Computed values

Mg2Ni3Pt(11-20) surface (R-3m) by r²SCAN => WF 4.20 eV